First-principles data

Crystal; System; Theory; Remark; Bulk-referenced ionization potential (average of the two surfaces) [eV]
substrate-free ZrO2 film 5 cation layers thick, cut parallel to the (-111) plane of the monoclinic P21/c crystal; peroxide-type oxygen adsorption on both sides, 1 O per side per 44 Å² cell; one-shot HSE06 on r2SCAN+rVV10 orbitals and geometries; "this method missed its lab check; the k-mesh can miss a band edge"; 8.10